First-principles data

crystal & space group & system & functional & shortest Br–Al separation, defect charge +1 [Å] & Br displacement from the ideal lattice site, charge state +1 [Å] & shortest Br–Al separation, defect charge 0 [Å] & Br displacement from the ideal lattice site, charge state 0 [Å] \\
\hline
AlGaSb$_2$ & P-4m2, no. 115 & Br$_{Sb}$, ordered alloy & r2SCAN+rVV10 & 2.58 & 0.50 & 2.50 & 1.08 \\